formula, case, functional, remark, result
gaseous MnO, name: manganese monoxide, ωB97M-V//ωB97X-D3(BJ), not checked against measurements, vertical electron affinity 1.44 eV; adiabatic electron affinity 1.48 eV; anion vertical detachment energy 1.51 eV
a-SiO2 (4.1 OH/nm²), "C atom (in C5H13O2Si; bonded to 2 H, C and Si) of the adsorbed product of the step O-H* + Si(nPr)(OMe)3 → O-Si(nPr)(OMe)2* + MeOH, adsorbed at a surface density of 0.69 × 10¹⁴ per cm²", PBEsol ΔSCF on r2SCAN+rVV10 geometries, "not checked against measurements; one small patch, and a learned potential made the glass; the surface is metastable, as it has a lower form; the product may have lower forms", "core-level C 1s binding-energy shift (relative to C bonded to 2 H, C and Si in gaseous Si(nPr)(OMe)3) 0.54 eV"
tetragonal P42/nmc ZrO2 containing 12.5 substitutional Ge atoms per 100 cation sites (dopants successively filling adjacent cation sheets normal to the polar phase's [100] direction), unstrained Zr28Ge4O64 supercell, r²SCAN, "the same calculation in r2SCAN+rVV10 missed its lab check; the tetragonal cell is distorted, and is tetragonal only on average", mean static permittivity (at fixed strain) 38.2; lowest principal static permittivity (at fixed strain) 20.8; middle principal static permittivity (at fixed strain) 45.6; highest principal static permittivity (at fixed strain) 48.2
amorphous InGaZnO_x (In/Ga/Zn molar ratio 2/2/1), "O atom (bonded to 1 In, 2 Ga and 1 Zn; 3.90 Å from the defect) at interstitial H (charge -1; as H on metal; nearest metals Zn at 1.6 Å, In at 2.0 Å, In at 3.3 Å, Ga at 3.4 Å and In at 3.6 Å)", r²SCAN, such values missed their lab check; a learned potential made the glass; usually not the lowest form at this charge; includes a lasting rearrangement of the glass, quadrupole coupling C_Q of ¹⁷O -2.48 MHz; field-gradient asymmetry η 0.22
fluorinated (-111) facet of m-ZrO2 (θ_F = 18.0 nm⁻²), surface F atom (bonded to Zr; level with the surface's top heavy atom; one of 3 alike), r2SCAN ΔSCF on r2SCAN+rVV10 geometries, "its lab check passed, but had no case like this; the surface is metastable, as it has a lower form", "core-level F 1s binding energy (from the vacuum level, calibrated to one measured line) 690.87 eV"
"TiF4 adsorbed on fluorinated monoclinic HfO2(-111), with 18.3 F per nm²", "coverage 0.76 per nm², intact", r2SCAN+rVV10, "the surface is metastable, as it has a lower form; a bond of the surface opens", net Bader charge on the adsorbate 0.02 e; vacuum level shift on adsorption 0.19 eV
4H-SiC, "H_i-O_i, 4H polytype, charge +1, Cs symmetry, local vibrational mode: the 2nd highest of 7, a bend or wag of H across its bond to C", r²SCAN, -, isotope shift of the harmonic wavenumber (¹⁸O in place of ¹⁶O at the defect's O) -3.9 cm-1; isotope shift of the harmonic wavenumber (¹³C in place of ¹²C at a C 1.09 Å from the defect's H) -1.8 cm-1
Mo(110) with 3.6×10¹⁴ cm⁻² Br adsorbed on the terrace, "etch step *MoBr + *Br → MoBr2(g) (the Mo is an adatom, and takes Br from the terrace), cell area 1.12 nm²", r2SCAN+rVV10, not checked against measurements; the open-shell product is less sure, "overall barrier (largest rise from any state to a later one, desorption included) 5.95 eV"